DFT results

formula & space group & case & theory & volume [Å³/atom] \\
\hline
Al2Se2ClBr & Pmm2 & +2.4% biaxial strain in the (001) plane & PET-MAD-S 1.6+D3(BJ) (machine-learned potential) & 23.3 \\
ScAlN2 & P4/mmm & - & rVV10 & 10.3 \\